Simulation summary

r2SCAN gives NaSc2Ti2O4 in P-3m1 a D_calc of 4.25 g/cm3, a cohesive energy of 5.93 eV per atom and a N(EF) of 0.274 per eV per atom.
r2SCAN+D3 gives CaSO4·2H2O in C2/c a D_calc of 2.38 g/cm3 and an E_compound − E_competing phases of 2 meV per atom. As measured, it has a density of 2.32 g/cm³ (selenite (gypsum)).
r2SCAN+rVV10 predicts that CsRb2AuBr4 in I4/mmm has a D_calc of 4.40 g/cm3, an E_compound − E_competing phases of 157 meV per atom and a cohesive energy of 2.94 eV per atom.
r2SCAN gives Mn3Sn2 in Pnma a D_calc of 7.24 g/cm3, an E_compound − E_competing phases of -17 meV per atom, a cohesive energy of 3.30 eV per atom and a N(EF) of 0.58 per eV per atom.
PBE gives Co in P-3m1 a D_calc of 8.98 g/cm3, an E_compound − E_competing phases of 9 meV per atom, a cohesive energy of 5.01 eV per atom and a N(EF) of 1.06 per eV per atom. In experiments on Co (P63/mmc), the cohesive energy is 425 kJ/mol (heat of atomisation). In experiments on Co (α, hexagonal, P63/mmc), the density is 8.9 g/cm³.
r2SCAN gives CsAgSiCl6 in P-1 a D_calc of 2.95 g/cm3, an E_compound − E_competing phases of 19 meV per atom and a cohesive energy of 3.22 eV per atom.
r2SCAN+U gives ilmenite-type NiMnO3 in R-3 a D_calc of 5.67 g/cm3 and an E_compound − E_competing phases of -60 meV per atom.
r2SCAN gives Na2VO2 in P-3m1 a D_calc of 3.10 g/cm3, an E_compound − E_competing phases of 76 meV per atom, a cohesive energy of 4.35 eV per atom and a N(EF) of 0.32 per eV per atom.
r2SCAN predicts that SrOs2O7 in Cmcm has a D_calc of 7.80 g/cm3, an E_compound − E_competing phases of 145 meV per atom, a cohesive energy of 5.23 eV per atom and a N(EF) of 0.21 per eV per atom.
PBE predicts that TmMg2 in P63/mmc has a D_calc of 4.75 g/cm3, an E_compound − E_competing phases of -5 meV per atom and a N(EF) of 0.99 per eV per atom.
PBEsol gives Na2CuBe3P3 in R3m a D_calc of 2.70 g/cm3.
PBE predicts that CrVO3 in C2/c has a D_calc of 4.53 g/cm3, an E_compound − E_competing phases of 118 meV per atom, a cohesive energy of 5.78 eV per atom and a N(EF) of 0.11 per eV per atom.
r2SCAN+rVV10 predicts that tungsten(IV) oxydichloride in C2/m has a D_calc of 5.94 g/cm3, an E_compound − E_competing phases of -15 meV per atom, a cohesive energy of 4.99 eV per atom and a N(EF) of 0.26 per eV per atom. Measurements on WOCl2 (monoclinic) find a density of 5.92 g/cm³.
r2SCAN gives LaPtAs in P63/mmc a D_calc of 10.05 g/cm3, a cohesive energy of 5.63 eV per atom and a N(EF) of 0.21 per eV per atom.
r2SCAN predicts that K5Ba2MnSi2 in Amm2 has a D_calc of 1.87 g/cm3, an E_compound − E_competing phases of 27 meV per atom, a cohesive energy of 2.29 eV per atom and a N(EF) of 0.48 per eV per atom.
r2SCAN+rVV10 gives SrBiO2Cl in P21/m a D_calc of 5.64 g/cm3, an E_compound − E_competing phases of 20 meV per atom and a cohesive energy of 4.58 eV per atom.
r2SCAN gives Li4GeO4 in P-43m a D_calc of 3.36 g/cm3, an E_compound − E_competing phases of 136 meV per atom and a cohesive energy of 4.41 eV per atom.
r2SCAN predicts that Li5Sc2Zr3S10 in P3m1 has a D_calc of 3.27 g/cm3, an E_compound − E_competing phases of 80 meV per atom, a cohesive energy of 4.92 eV per atom and a N(EF) of 0.28 per eV per atom.
r2SCAN+rVV10 predicts that Rb5Te2Br in Imm2 has a D_calc of 3.02 g/cm3 and a cohesive energy of 2.60 eV per atom.
r2SCAN gives TaVCo2As2 in Pmn21 a D_calc of 10.40 g/cm3, a cohesive energy of 5.03 eV per atom and a N(EF) of 0.469 per eV per atom.
r2SCAN gives TaRh6B3 in P63mc a D_calc of 11.50 g/cm3, a cohesive energy of 6.39 eV per atom and a N(EF) of 0.549 per eV per atom.
r2SCAN predicts that Ti3O in R-3c has a D_calc of 4.88 g/cm3, an E_compound − E_competing phases of 10 meV per atom, a cohesive energy of 5.74 eV per atom and a N(EF) of 0.43 per eV per atom.
r2SCAN+rVV10 gives Cs3Co2Al4F21 in C2221 a D_calc of 4.02 g/cm3, an E_compound − E_competing phases of 27 meV per atom and a cohesive energy of 4.83 eV per atom.
r2SCAN+rVV10 predicts that Cs2CaYBr6 in P-3m1 has a D_calc of 4.10 g/cm3, an E_compound − E_competing phases of 58 meV per atom and a cohesive energy of 3.79 eV per atom.
PBE gives CuGaI4 in I-4 a D_calc of 4.28 g/cm3, an E_compound − E_competing phases of -30 meV per atom and a cohesive energy of 2.31 eV per atom.
r2SCAN+rVV10 predicts that Sc3SbSe6 in C2/m has a D_calc of 4.77 g/cm3, an E_compound − E_competing phases of 51 meV per atom and a cohesive energy of 4.67 eV per atom.
r2SCAN predicts that Ti6AgAu in Pm-3 has a D_calc of 7.41 g/cm3 and a N(EF) of 0.92 per eV per atom.
r2SCAN+rVV10 predicts that Lu3InSe6 in C2/m has a D_calc of 7.69 g/cm3 and a cohesive energy of 4.95 eV per atom.
r2SCAN gives Ca3LaCu in Cmcm a D_calc of 3.07 g/cm3 and a cohesive energy of 2.82 eV per atom.
PBE predicts that CsCl-type TmAu in Pm-3m has a D_calc of 13.56 g/cm3 and a N(EF) of 0.48 per eV per atom.
r2SCAN+U gives KMnVO4 in R-3 a D_calc of 3.11 g/cm3 and an E_compound − E_competing phases of -35 meV per atom.
r2SCAN+rVV10 predicts that CaMnSn in P4/nmm has a D_calc of 4.77 g/cm3, an E_compound − E_competing phases of -37 meV per atom and a cohesive energy of 3.60 eV per atom.